Computed values

At the r2SCAN level, Rb2PbCr2O8 [R-3m] shows a m_e* (∥ ab) of 1.3 m_e.
At the r2SCAN+U level, FrV(SO4)2 [P-3] shows a m_e* (∥ ab) of 4.2 m_e.
At the r2SCAN+U level, mullite-type NdMn2O5 shows a m_e* along c of 2.1 m_e, an effective electron mass in the a direction of 25 m_e and a b-axis electron effective mass of 43 m_e.
At the r2SCAN+rVV10 level, Sb2CNH3F14 [P21/m] shows an effective mass of electrons at an angle of 8° to [10−1] of 1.0 m_e, a b-axis electron effective mass of 1.1 m_e and an effective mass of electrons at an angle of 21° to [101] of 1.4 m_e.
According to r2SCAN+rVV10, Y6IrBr10 [P-1] has an effective mass of electrons at an angle of 10° to [01−1] of 5.6 m_e, an effective mass of electrons at an angle of 14° to [1−1−1] of 9.4 m_e and an effective mass of electrons at an angle of 15° to [111] of 15 m_e.
At the r2SCAN+U level, RbCdCrF6 [Imma] shows an effective electron mass in the a direction of 0.85 m_e, a b-axis electron effective mass of 1.3 m_e and a m_e* along c of 1.5 m_e.
At the r2SCAN+rVV10 level, MgICl [C2/m] shows a b-axis electron effective mass of 0.37 m_e, an effective electron mass along c* of 0.52 m_e and an effective electron mass in the a direction of 1.0 m_e.
At the r2SCAN+rVV10 level, Tl2AgPSe4 [I-4] shows a m_e* (∥ ab) of 0.73 m_e and a m_e* along c of 0.47 m_e.
According to r2SCAN+rVV10, Li2PbPuBr8 [P-1] has a conduction-band effective mass 23° off the ac-plane normal of 5.7 m_e and an electron effective mass at 18° from the a axis of 27 m_e.
At the r2SCAN+U level, PbMnIrO6 [P-31c] shows a m_e* (∥ ab) of 13 m_e.
According to r2SCAN, LiCuZrSe3 [P21/m] has a b-axis electron effective mass of 0.31 m_e, an electron effective mass at 2° from the a axis of 0.45 m_e and an electron effective mass along a direction 2° from the reciprocal axis c* of 5.0 m_e.
At the r2SCAN+rVV10 level, Fr3MnH5 [I4/mcm] shows a m_e* (∥ ab) of 3.6 m_e and a m_e* along c of 4.1 m_e.
At the r2SCAN level, Hf(P2S6)2 [I41/a] shows a m_e* (∥ ab) of 5.3 m_e and a m_e* along c of 1.2 m_e.
At the r2SCAN level, GdCuOSe [P4/nmm] shows a m_e* (∥ ab) of 0.27 m_e and a m_e* along c of 0.44 m_e.
At the r2SCAN level, CsIF6 [R-3] shows a m_e* (∥ ab) of 3.5 m_e and a m_e* along c of 3.8 m_e.
At the r2SCAN+U level, Mg6CoVO8 [P4/mmm] shows a m_e* along c of 5.3 m_e.
According to r2SCAN, Ca2TiO4 [P21/c] has a b-axis electron effective mass of 1.9 m_e, an electron effective mass along a direction 16° from the reciprocal axis c* of 3.7 m_e and an electron effective mass at 16° from the a axis of 4.0 m_e.
According to r2SCAN, Na2In2B2P4O16(OH)2 [P21/c] has an effective mass of electrons at an angle of 5° to [10−1] of 0.54 m_e, a b-axis electron effective mass of 0.63 m_e and a conduction-band effective mass 26° off the bc-plane normal of 0.64 m_e.
At the r2SCAN+U level, KVHSe2O7 [P21/m] shows an effective electron mass in the a direction of 2.1 m_e and a b-axis electron effective mass of 43 m_e.
At the r2SCAN level, Li3VO4·6H2O [R3] shows a m_e* (∥ ab) of 19 m_e and a m_e* along c of 17 m_e.
At the r2SCAN+rVV10 level, Sn2Se3 [Pnma] shows a m_e* along c of 0.31 m_e, an effective electron mass in the a direction of 0.86 m_e and a b-axis electron effective mass of 1.0 m_e.
According to r2SCAN+rVV10, RbSbP2S6 [P21] has a b-axis electron effective mass of 1.2 m_e, a conduction-band effective mass 18° off the bc-plane normal of 3.5 m_e and an effective electron mass at 18° to the c direction of 11 m_e.
At the r2SCAN+rVV10 level, Tl2Pb(SeO4)2 [R-3m] shows a m_e* (∥ ab) of 0.84 m_e and a m_e* along c of 0.51 m_e.
According to r2SCAN, PbBeF4 [I41/amd] has a m_e* (∥ ab) of 2.0 m_e and a m_e* along c of 1.3 m_e.
According to r2SCAN, Na3ScCl6 [P21/c] has an electron effective mass at 2° from the a axis of 14 m_e, an electron effective mass along a direction 2° from the reciprocal axis c* of 20 m_e and a b-axis electron effective mass of 20 m_e.
At the r2SCAN+rVV10 level, C28H10F10 [P-1] shows an effective electron mass at 6° to the c direction of 4.3 m_e, an effective electron mass along a direction 14° from [010] of 6.8 m_e and a conduction-band effective mass 9° off the bc-plane normal of 9.3 m_e.
According to r2SCAN, PaSiO4 [I41/amd] has a m_e* (∥ ab) of 21 m_e and a m_e* along c of 6.0 m_e.
At the r2SCAN level, Na2MgTeS4 [Imma] shows an effective electron mass in the a direction of 0.16 m_e, a m_e* along c of 0.53 m_e and a b-axis electron effective mass of 0.63 m_e.
At the r2SCAN+U level, LiGaCrO4 [C2/c] shows an electron effective mass at 7° from the a axis of 2.5 m_e, a b-axis electron effective mass of 2.9 m_e and an electron effective mass along a direction 7° from the reciprocal axis c* of 4.6 m_e.
At the r2SCAN+rVV10 level, KBrF [I4/mmm] shows a m_e* (∥ ab) of 2.6 m_e and a m_e* along c of 0.70 m_e.
At the r2SCAN+rVV10 level, RbPaCl5 [C2/c] shows a m_e* along c of 11 m_e.
At the r2SCAN level, GdYCF2 [P3m1] shows a m_e* (∥ ab) of 0.57 m_e and a m_e* along c of 0.97 m_e.